compound & space group & case & theory & remark & result \\
\hline
polar orthorhombic HfO$_2$ & #29 & La$_{Hf}$ defect & PBE0 & the host may rearrange around La_Hf(+1); the host may rearrange around La_Hf(+2) & transition level ε(2+/+) measured from the VBM 0.76 eV \\
KPrF$_4$ (potassium praseodymium fluoride) & #62 & (101)-oriented surface, top layer F, then half a plane of F, K, half a plane of F and Pr, from the bulk band edges & HSE06 & 4f levels left out & ionization potential (IP) 9.4 eV \\
Sr$_2$RhTaO$_6$ (strontium rhodium tantalum oxide) & #87 & Li$_{Sr}$ defect, growth conditions most conducive to defect formation & r2SCAN with HSE06 band edges & further charges may be stable & formation energy (charge -1, Fermi level at VBM) 2.19 eV \\
GaP (gallium phosphide) & #216 & Mn interstitial migration, zinc-blende, q=0, unpaired electrons: 3 & HSE06 & - & energy barrier for three-dimensional migration 0.56 eV \\